Computed values

Formula	Space group	System	Theory	Remark	Result
otherwise H-covered InN(0001)	-	reaction C2H5* → H* + C2H4(g) (β-hydride elimination; the group's β H atom goes to the In atom that bore the alkyl) at two neighbouring top atoms (In-C2H5 and In-H), H on three top atoms in four, 1.30 nm² cell	transition-state theory on rev-vdW-DF2//r2SCAN+rVV10	not checked against measurements; the products lie above the transition state	log10 of the rate constant of crossing the barrier in s⁻¹ (400 °C) 4.7; log10 of the rate constant of crossing the barrier in s⁻¹ (550 °C) 6.2; log10 of the rate constant of crossing the barrier in s⁻¹ (700 °C) 7.2
fluorinated bixbyite In2O3(111), with 3.4 F per nm²	-	reaction In(tfac)2* + F* → In vacancy + InF(tfac)2(g) (tfac = trifluoroacetylacetonate) at a top In atom (originally bonded to 3 O and 3 F), 1.78 nm² cell	rev-vdW-DF2//r2SCAN+rVV10	not checked against measurements; a state may be metastable	desorption energy of the etch product 3.97 eV
reaction Al(dmap)Cl* → Al(dmap)* + Cl* on Al-terminated Ni2Al3(10-11)	-	dmap: 1-dimethylamino-2-propoxide	harmonic transition-state theory on r2SCAN+rVV10//rev-vdW-DF2	the same calculation in rev-vdW-DF2 missed its lab check on barriers; an earlier saddle may be higher	log10 of the forward rate constant in s⁻¹ (200 °C) 8.3; log10 of the forward rate constant in s⁻¹ (300 °C) 9.0; log10 of the forward rate constant in s⁻¹ (400 °C) 9.5; log10 of the backward rate constant in s⁻¹ (300 °C, per site at unit coverages) 9.1
reactant complex of the gas-phase insertion Ti(CH3)2Cp2 + SiH2 → Ti(SiH2CH3)(CH3)Cp2	-	singlet state	PBE0-D3(BJ)//ωB97X-D3(BJ)	not checked against measurements	enthalpy at 298 K relative to the separated reactants -72.8 kJ/mol
cubic Y₂O₃	-	tin-for-yttrium substitution, charge 0, spin 1/2, on the Y site with 6 O at a mean 2.28 Å, about S6 symmetry, nucleus: Y with 6 O at 2.28 to 2.29 Å, 5.3 Å from the atom with the most spin, mean of 6 alike	PBEsol on HSE06 geometries	this charge is never the stable one	net spin on the atom (in its Voronoi cell) 0.002 electrons
tetragonal ZrO₂	P4₂/nmc	tetragonal polymorph, stretched along [110] under uniaxial stress	r2SCAN	-	stiffness of the softest long-wavelength acoustic wave (at 2.5% tensile strain) 11.9 GPa
bare zinc-blende ZnS(110)	-	C atom (bonded to 3 H and C) of intact adsorbed acetic acid, adsorbate coverage of 0.82 per nm²	r2SCAN ΔSCF on r2SCAN+rVV10 geometries	not checked against measurements	core-level C 1s binding-energy shift (relative to C bonded to 3 H and C in gaseous AcOH) -0.41 eV; initial-state part of the C 1s shift (relative to C bonded to 3 H and C in gaseous AcOH) 0.90 eV; final-state (screening) part of the C 1s shift (relative to C bonded to 3 H and C in gaseous AcOH) -1.31 eV
dissociation of adsorbed cyclo[CCHCH₂CHCHCHCHCH] into cyclo[CCCH₂CHCHCHCHCH]* and H* on Rh(100)	-	-	optB88-vdW//rev-vdW-DF2	the same calculation in rev-vdW-DF2 missed its lab check	activation barrier from the adsorbed reactant 0.53 eV
amorphous InGaZnO4 with 6.9 OH per nm²	-	N atom (in C4H12HfN2; bonded to 2 C and Hf, and to Ga of the surface) of the adsorbed product of the step O-H* + O-Hf(NMe2)3* → (O)2Hf(NMe2)2* + HNMe2 (earlier: Hf(NMe2)4 binds at O-H and loses NMe2 as HNMe2), coverage 0.86 per nm²	HSE06 ΔSCF on r2SCAN+rVV10 geometries	not checked against measurements; one small patch, and a learned potential made the glass; the surface is metastable, as it has a lower form; the product may have lower forms	core-level N 1s binding-energy shift (relative to N bonded to 2 C and Hf in gaseous Hf(NMe2)4) 0.27 eV
bare Pt(111)	-	Cl atom (in Cl3W; bonded to W; one of 3 alike) of the adsorbed product of the step WCl4* → WCl3* + Cl* (earlier: WCl5 dissociates at its bond to Cl), coverage 0.94 per nm²	PBEsol ΔSCF on r2SCAN+rVV10 geometries	its lab check passed, but had no case like this; the program warned about the relaxation's electronic state; the product may have lower forms	core-level Cl 2p3/2 binding energy (from the Fermi level, calibrated to one measured line) 198.32 eV
reaction Cu(P(CH3)3)(acac)(g) + 7 AlH(CH3)2(g) → CuAl2(s) + Al(acac)(CH3)2(g) + 4 Al(CH3)3(g) + P(CH3)3(g) + 7/2 H2(g)	-	acac: acetylacetonate	r2SCAN+rVV10//rev-vdW-DF2	this method missed its lab check, putting depositions too far uphill	electronic reaction energy -6.48 eV; reaction free energy with each gas at 1 bar (200 °C) -6.40 eV; reaction free energy with each gas at 1 bar (300 °C) -6.42 eV; reaction free energy with each gas at 1 bar (400 °C) -6.43 eV
atomic N adsorbed on Ru(0001) precovered with 1.9 (MeCp) per nm²	-	1.59 nm² cell	rev-vdW-DF2	-	net Bader charge on the adsorbate -0.90 e; work function change on adsorption 0.03 eV; highest harmonic wavenumber of the adsorbate 539 cm-1
α-AlF3(01-12) at its fivefold site	-	reaction Al(DME)* + 3 F* → Al vacancy + AlF3(DME)(g) (DME = 1,2-dimethoxyethane) at a top Al atom (originally bonded to 5 F), 1.92 nm² cell	ωB97M-V//r2SCAN+rVV10	not checked against measurements	desorption energy of the etch product 6.50 eV
rhombohedral BaTiO3	R3m	Fe on Ti's site	r2SCAN	-	local moment on the Fe atom (charge +2, in its PAW sphere) 2.38 μB; local moment on the Fe atom (charge +1, in its PAW sphere) 2.46 μB; local moment on the Fe atom (charge -1, in its PAW sphere) 4.08 μB; local moment on the Fe atom (charge -2, in its PAW sphere) 3.70 μB
hexagonal Pd₂Si	P6̄2m	molybdenum in an interstitial position	RPBE on r2SCAN geometries	not checked against measurements; a lower, disordered structure isn't counted; it pushes an atom of Pd off its site	solution energy (against bulk Mo) 2.04 eV
amorphous Ga-Zn-O with Ga:Zn = 2:1	-	Zn atom (neighbours O at 1.88, 1.90 and 1.92 Å; nearest metal Ga at 2.69 Å; 3.62 Å from the defect) at an O vacancy holding one H (charge 0; as H on metal; the missing O was bonded to 3 Ga; nearest metals Ga at 2.2 Å, Ga at 2.3 Å, Ga at 2.4 Å, Ga at 2.7 Å and Zn at 3.0 Å)	LAK on r2SCAN geometries	a learned potential made the glass; this form is never the stable one in HSE06	net s spin on the atom (in its PAW sphere) 0.006 electrons; net p spin on the atom (in its PAW sphere) 0.023 electrons; net d spin on the atom (in its PAW sphere) 0.018 electrons